Simulation summary

At the DD-r2SCAN level, a vacancy of Sn next to interstitial H in rutile SnO2 (space group P42/mnm) (in its lowest form at each charge) (remark: not checked against measurements) shows a relaxation volume (charge -2, Fermi level at the valence band top) of 6.5 Å³ and a relaxation volume (charge -2, Fermi level at the conduction band bottom) of -10.7 Å³.